[ωB97M-V//ωB97X-D3(BJ)] gas-phase dissociation Mo(CO)5(NMe3)⁺ → Mo(CO)4(NMe3)⁺ (rearranged) + CO (remark: not checked against measurements; far from the other functionals): fragmentation energy at 0 K = 1.21 eV
[DFT-PBEsol] fcc Cu Σ5 (310)[001] symmetric tilt GB with C on an interstitial site, coverage of 1 C per 0.20 nm² of grain boundary, strained in tension perpendicular to the boundary at 0 K without Poisson contraction, 40-site bicrystal supercell with a smallest lateral dimension of 3.6 Å and boundaries separated by 12 Å (remark: not checked against measurements; usually a few % past an instability): highest normal stress reached in ideal tensile deformation = 17.2 GPa
[DFT-r2SCAN] a-In–Ga–Zn–O with cation ratio In:Ga:Zn = 2:1:1, In atom (bonded to 6 O; 3.76 Å from the defect) at interstitial H (charge -1; as a hydroxyl; nearest metals Ga at 2.2 Å, Zn at 2.3 Å, In at 2.4 Å, In at 3.0 Å and In at 3.0 Å) (remark: such values missed their lab check, which had only other elements; a learned potential made the glass; it may ionize in a larger cell; metals trap two of the electrons, and in HSE06 such forms are almost never as stable as charge +1; the sign means little, as η is near 1): ¹¹⁵In nuclear quadrupole coupling constant (C_Q) = -163 MHz, electric field gradient asymmetry parameter = 0.98
[rev-vdW-DF2] monolayer HfSe₂ supported by a polar CuBiP₂Se₆ monolayer, cells: √3×√3 on 1×1, rotation: 30°, strained to fit: polar layer, its dipole: toward HfSe₂, its contact side: with Cu (remark: not checked against measurements; sensitive to the choice of valence shells): interlayer binding energy Eb = 19.14 meV/Å^2, spacing of the atomic planes bounding the van der Waals gap = 3.110 Å
[r2SCAN-D4//ωB97X-D3(BJ)] gas-phase protolytic ligand exchange between RuF₅ and (CH₃)₃CNH₂ forming Ru((CH₃)₃CNH)F₄ and HF (remark: the same calculation in ωB97M-V missed its lab check on activation energies; spin-contaminated): ΔH‡ (298 K, doublet path, vs. separated reactants) = -37.6 kJ/mol
[r2SCAN molecular dynamics] one-layer-thick 2D MoS₂, one impact of a neutral 50 eV Ar atom, approach at 55° from perpendicular, extrapolated incoming path passing two first-layer S atoms at 1.18 and 1.53 Å, target temperature 0 K, depth increasing inward from the highest host atom (remark: one trajectory, not a mean): r(projectile–nearest atom) at t = 26.5 fs = 1.63 Å, r(projectile–nearest atom) at t = 27.5 fs = 1.62 Å, r(projectile–nearest atom) at t = 41.7 fs = 1.87 Å, r(projectile–nearest atom) at t = 58.2 fs = 2.27 Å, r(projectile–nearest atom) at t = 80 fs = 3.10 Å, r(projectile–nearest atom) at t = 96 fs = 4.05 Å
[DD-PBE0 on HSE06 geometries] 4H-SiC in P63mc, S on C's site next to interstitial F, 4H polytype, charge 0, spin 1/2, on the hexagonal site of C, about Cs symmetry, nucleus: S with 4 Si at 2.16 to 2.25 Å and 1 F at 2.26 Å, part of the defect, 2.16 Å from the atom with the most spin (remark: probably depends on the cell's size; a mean over unlike nuclei or directions): CQ(³³S) = 5.22 MHz, spin density integrated over the atom's Voronoi cell = 0.024 electrons
[optB86b-vdW on r2SCAN geometries] NbSi2 in P6222, Co migration by the interstitial mechanism (remark: not checked against measurements): Em along [100] = 2.43 eV, migration energy for three-dimensional diffusion = 2.47 eV, solution energy at the highest saddle point, relative to bulk Co = 3.34 eV
[PBEsol on r2SCAN geometries] additional zirconium atom in the amorphous Ni₅₀Ta₅₀ matrix, starting positions at the largest voids, after relaxation, mean over sites (remark: the same calculation in r2SCAN missed its lab check; a learned potential made the glass; single hops understate the barrier to diffusion): energy barrier of the most facile single hop = 1.67 eV
[RPBE//r2SCAN+rVV10] clean (010)-oriented β-Ga₂O₃ surface, etch step CH2F2(g) → CH2F (on 1 O) + F (on 2 Ga), with the surface's O-Ga formed (CH2F2 breaking its C-F bond), A_cell = 1.37 nm² (remark: not checked against measurements; the surface is metastable, as it has a lower form): pre-reaction adsorption energy (negative = favorable) = 0.01 eV, reaction energy ΔEr (product relative to isolated reactants) = -1.39 eV
[DFT-r2SCAN] α-Al₂O₃, interstitial Ni (Niᵢ), overall spin moment 1 μB when the defect charge is +1, 0 μB when it is 0 (remark: this method missed its lab check): (1+/0) defect level above the top of the valence band = 5.00 eV, (1+/0) defect level below the bottom of the conduction band = 2.15 eV
[DFT-r2SCAN] Na-substituted m-phase ZrO₂ (P21/c) with a Na cation fraction of 6.25% and a compensating O-vacancy fraction of 4.69%, zero external stress, random alloy modelled by one Zr₃₀Na₂O₆₁ SQS (remark: not checked against measurements): calculated energy band gap (counting any defect levels) = 4.04 eV
[r2SCAN+rVV10] otherwise hydrogen-terminated InN(0001) 2×2 surface with nitrogen adatoms, reaction Cl* + H* → HCl(g) (recombinative desorption) at an adatom and the nearest rest atom (N-H and In-Cl), in-plane supercell area 1.30 nm² (remark: a structure isn't fully relaxed): ZPE correction to the reaction energy, with separated products as the final state = -0.15 eV
[LAK on r2SCAN geometries] a-In–Ga–Zn–O with cation ratio In:Ga:Zn = 2:1:2, O atom (bonded to 2 In and 2 Ga; 2.72 Å from the defect) at an O vacancy with one H 3.2 Å away (charge -1; as H on metal; the missing O was bonded to 1 In, 1 Ga and 2 Zn; the metals nearest to the vacant site are Ga at 1.5 Å, In at 1.9 Å, Zn at 2.2 Å, In at 3.0 Å and In at 3.6 Å) (remark: such values missed their lab check; a learned potential made the glass; metals trap two of the electrons, and in HSE06 such forms are almost never as stable as charge +1): ¹⁷O quadrupole coupling constant (C_Q) = -2.66 MHz
[DFT-HSE06] zinc-blende CdTe in F-43m, vacancy of Te next to a vacancy of Te, in its lowest form at each charge (remark: not checked against measurements): E_f(strained) − E_f(unstrained) for q = +2 at EF = E_VBM, hydrostatic ΔV/V0 = -1.5% = 88 meV, E_f(strained) − E_f(unstrained) for q = +2 at EF = E_VBM, hydrostatic ΔV/V0 = +1.5% = -112 meV, change in defect formation energy at -2% biaxial strain in the (001) plane, most favorable orientation, charge state +2, Fermi level at the VBM = 155 meV, change in defect formation energy at +2% biaxial strain in the (001) plane, most favorable orientation, charge state +2, Fermi level at the VBM = 51 meV, strain-induced shift in formation energy for the lowest-energy defect orientation, uniaxial stress along [110], -1% strain, q = +2, EF = E_VBM = 90 meV, strain-induced shift in formation energy for the lowest-energy defect orientation, uniaxial stress along [110], +1% strain, q = +2, EF = E_VBM = 2 meV
[LDA on r2SCAN+rVV10 geometries] free-standing (010) slab of polar orthorhombic (Pca21) ZrO₂ with 6 cation layers, polar axis along c, 2×1 supercell, clean surfaces, 2 Y substituting for Zr in the second cation layer, 1 O vacancy, both per 54 Å² supercell (remark: the same calculation in r2SCAN+rVV10 missed its lab check; the doped film is only metastable; the doped film is only metastable with the dopants in the middle; includes a rearrangement of a face with the dopants in the middle): segregation energy relative to the middle of the film (negative = favorable) = 0.193 eV per Y
[DFT-HSE06] an N dangling bond (backed by three Ga) with added Cl near the interface of Si3N4 on the polar faces of Al0.25Ga0.75N, 1.0 Å into the Al0.25Ga0.75N from interface 2, the N face, (000-1), of Al0.25Ga0.75N against Si3N4 (remark: one site in one model; the site was built around H, so may be tight; a lower structure may be missing; the passivant also bonds to other atoms; not checked against measurements): energy of reaction for passivation, with the atomic chemical potential fixed by Cl₂ molecules and EF at the centre of the Al₀.₂₅Ga₀.₇₅N band gap (negative if energy is released) = 1.22 eV, passivation energy using HCl, liberating 1/2 H₂, negative when exothermic, with EF at gap centre of Al₀.₂₅Ga₀.₇₅N = 2.20 eV
[DFT-PBEsol] Ca-Zr co-doped wurtzite Al₀.₇₅Sc₀.₂₅N with 8.33% Ca and 8.33% Zr on the cation sites, zero stress, one Al₂₈Sc₁₂Zr₄Ca₄N₄₈ SQS supercell, coherent switching path through the planar layered-hexagonal structure (remark: the same calculation in r2SCAN+rVV10 missed its lab check; real films switch at far lower fields): Ec,int from the path's maximum slope, forward direction = 7.9 MV/cm, intrinsic Ec from the steepest slope of the path (backward) = 7.1 MV/cm
[rev-vdW-DF2] clean (100) facet of TiC, ordered monolayer of the phosphonic acid C8H19O3P (R-PO(OH)2 → RPO3H* + ½ H2, R = octyl) (remark: not checked against measurements; a small difference, which magnifies errors): differential reaction energy per molecule from 3.06 to 3.57 molecules/nm² (negative = favorable) = -3.4 eV, differential reaction energy per molecule from 3.57 to 4.29 molecules/nm² (negative = favorable) = -2.1 eV
[DD-PBE0 on HSE06 geometries] β-N₄Si₃ in P6₃/m, #176, Os substituting for Si (OsSi), charge +1, spin 1/2, about Cs symmetry, nucleus: N with 2 Si at 1.73 to 1.75 Å and 1 Os at 1.88 Å, 1.88 Å from the atom with the most spin, mean of 2 alike: ¹⁴N isotropic hyperfine coupling constant = 4.28 MHz, nitrogen-14 anisotropic hyperfine parameter (A∥ − a)/2 = 8.71 MHz, spin density integrated over the atom's Voronoi cell = 0.156 electrons
[r2SCAN with HSE06 band edges] MgSe₄Zn₃ in P4̄3m, #215, Nb substituting for Mg (NbMg), alloy with an ordered atomic arrangement (remark: less sure for a partly filled d or f shell; an unsure finite-size correction; the host's gap may be too narrow): (3+/2+) defect level above the top of the valence band = 0.32 eV, (3+/2+) defect level below the bottom of the conduction band = 2.32 eV
[r2SCAN ΔSCF on r2SCAN+rVV10 geometries] bare monoclinic HfO2(-111), surface Hf atom (bonded to 6 O, and to I of the adsorbate; 1.4 Å below the adsorbate-free surface's top heavy atom; one of 4 alike) beside intact adsorbed HfI4, coverage 0.76 per nm² (remark: its lab check passed, but had no case like this; its calibration, in a metal, may not carry over; less sure for a transition metal in a compound): Hf 4f7/2 core ionization energy (relative to the vacuum level of the surface with no adsorbate, calibrated using one experimental peak) = 21.41 eV
[r2SCAN+rVV10] cluster of 3 Co atoms on the bare AlN(101̄0) surface, most stable structure located, not reacted with the substrate (remark: this method missed its lab check): energy per atom to break the cluster up completely into isolated adatoms on the surface = 0.63 eV, energy cost of splitting off one atom as an isolated adatom = 0.87 eV, binding energy per atom relative to free atoms (positive = bound) = 3.35 eV
[ωB97M-V/SMD//B3LYP-D4] F⁻ attack on a Sn(OH)F₂-OSn(OH)₃ cluster representing SnO₂ with Sn–O bond rupture in aqueous medium, 3 additional explicit waters, etchant concentration 1 mol/L, via initial coordination of the entering group to the metal (remark: this method missed its lab check; the metal has fewer neighbors than in many solids, so may react far more easily than its film; the metal may hold too few waters; ωB97M-V's barriers on metals are below measured ones; forms with a further bridge, which can be much lower, were left out): gas-phase electronic component of the free-energy barrier at 25 °C = 29.4 kJ/mol, solvation part of ΔG_act (continuum model, T = 25 °C) = 38.7 kJ/mol, ZPE contribution to ΔG‡ at 25 °C = -0.1 kJ/mol, thermal contribution to the activation enthalpy (excluding zero-point energy) at 25 °C = -0.8 kJ/mol, entropy term (-TΔS) of the free energy barrier at 25 °C = 1.3 kJ/mol
[HSE06 on r2SCAN geometries] a-In–Ga–Zn–O with cation ratio In:Ga:Zn = 3:2:1, H atom (neighbours Zn at 1.74 Å (which has 4 O), Zn at 1.80 Å (4 O); nearest O at 2.55 and 2.60 Å) at an O vacancy with one H 2.8 Å away (charge 0; as H on metal; the missing O was bonded to 1 In, 1 Ga and 2 Zn; the metals nearest to the vacant site are Ga at 2.0 Å, In at 2.0 Å, Zn at 2.2 Å, Zn at 2.5 Å and In at 3.6 Å) (remark: a learned potential made the glass; it may ionize in a larger cell; this form is never the stable one in HSE06): s-orbital spin population in the atom's PAW sphere = 0.023 electrons
[RPBE//rev-vdW-DF2] reaction NiCl2(g) + SiH(CH3)3(g) → Ni(s) + SiCl(CH3)3(g) + HCl(g) (remark: this method missed its lab check, putting depositions too far uphill): reaction energy without zero-point or thermal corrections = -1.85 eV, Gibbs free energy change at 200 °C for gaseous reactants and products each at 1 bar = -1.65 eV, Gibbs free energy change at 300 °C for gaseous reactants and products each at 1 bar = -1.60 eV, Gibbs free energy change at 400 °C for gaseous reactants and products each at 1 bar = -1.56 eV
[rev-vdW-DF2] elementary step *N₂H₄ → 2 *NH₂ on Rh(111) in the presence of 3.0 preadsorbed PF₃ species per nm², slab cell with a surface area of 1.01 nm²: stretched N–N distance of the dissociating bond in the transition state = 2.27 Å, ν_imag of the transition state (magnitude, slab frozen) = 110 1/cm, net adsorbate charge at the transition state from Bader analysis = -0.13 e, ΔZPE‡ (forward) = -0.16 eV
[binary-encounter-Bethe (BEB) theory on G0W0 levels//ωB97X-D3(BJ)] gaseous HfMeCl3, name: trichloro(methyl)hafnium (remark: not checked against measurements): total electron-impact ionization cross section at the peak = 17.4 Å², electron energy at which the ionization cross section peaks = 69 eV
[TASK on r2SCAN geometries] GaAlAs2 (P-4m2) with C on 3.12% of the As sites (6.8×10²⁰ cm⁻³), ordered alloy, periodic array of neutral dopants, at the undoped r2SCAN lattice, no spin-orbit coupling (remark: the same calculation in HSE06 missed its lab check): rigid-band optical effective mass of the undoped host along the c axis at the same hole density = 0.475 m₀, optical effective mass in the plane normal to c of the pure host with the Fermi level rigidly shifted to give the same hole density = 0.480 m₀
[r2SCAN with HSE06 band edges] tetragonal BaO₃Ti in P4mm, #99, Au substituting for Ba (AuBa) (remark: the perfect host is probably unstable at 0 K; this method missed its lab check on levels): zero-phonon energy for electron capture at a centre of charge 0 = 1.98 eV, lattice relaxation energy for electron capture by the 0 charge state = 1.65 eV, ⟨ħω⟩ (e⁻ capture, initial q = 0) = 42 meV, classical CC-diagram barrier to nonradiative electron trapping by a defect of charge 0 = 0.02 eV
[transition-state theory on PBEsol] single Co adatom on the Ru(0001) surface whose outermost layer is one-quarter Ga (remark: not checked against measurements; a lower route may have been missed; the added element's arrangement is assumed): surface-diffusion hop rate per path, lowest-barrier direction, 25 °C = 73 s⁻¹, surface-diffusion hop rate per path, lowest-barrier direction, 100 °C = 10000 s⁻¹, surface-diffusion hop rate per path, lowest-barrier direction, 250 °C = 2.8e+06 s⁻¹, surface-diffusion hop rate per path, lowest-barrier direction, 400 °C = 6.2e+07 s⁻¹
[one-shot HSE06 on r2SCAN+rVV10 orbitals and geometries] a free-standing (101) film of 6 cation layers cut from rutile (P42/mnm) GeO2, 2×1 cell, with 6 H2O taken up on each face per 46 Å² cell (remark: the same calculation in r2SCAN+rVV10 missed its lab check): specific surface energy (mean of both faces, relative to the crystal and free H2O at 0 K) = -0.61 J m-2, reaction energy per H₂O taken up by the bare film (negative if exothermic) = -1.067 eV